DFT results

* N at the Σ3 (111)[1-10] symmetric tilt grain boundary in bcc W, 1.44 solute atoms per nm²: DFT (PBEsol) (remark: the same calculation in r2SCAN missed its lab check) ΔE_seg of the lowest-energy segregation site vs. the most stable bulk W site (negative = favourable) -3.17 eV